H-terminated Si(111) (one H per top Si atom) with 10.4 H per nm² additionally adsorbed, removal of one surface atom as SiH4(g), 1.15 nm² cell
functional: RPBE//r2SCAN+rVV10
remark: not checked against measurements; a rebuilt layer, which a real surface needn't reach; an upper bound
removal energy at the easiest site found, with any ligands taken from the surface: 3.23 eV

fluorinated rutile SnO$_2$(110) with 4.7 terminal F/nm² and 4.7 bridging F/nm², plus 1.6 adsorbed HF/nm², removal of one surface atom as H2O(g), 1.29 nm² cell
functional: RPBE//r2SCAN+rVV10
remark: not checked against measurements; an upper bound; sensitive to the slab's thickness
removal energy at the easiest site found, with any ligands taken from the surface: 3.79 eV

initially bare Al(110), after adsorbing 8.9 Br per nm², removal of one surface atom as AlBr3(g), 0.90 nm² cell
functional: rev-vdW-DF2//r2SCAN+rVV10
remark: not checked against measurements; a rebuilt layer, which a real surface needn't reach; an upper bound
removal energy at the easiest site found, with any ligands taken from the surface: 1.19 eV

copper (110) surface, bare before adsorption, with 1.4 × 10¹⁴ S atoms/cm² adsorbed, removal of one surface atom as Cu(g), 0.72 nm² cell
functional: r2SCAN+rVV10
remark: not checked against measurements; an upper bound
removal energy at the easiest site found, with any ligands taken from the surface: 4.52 eV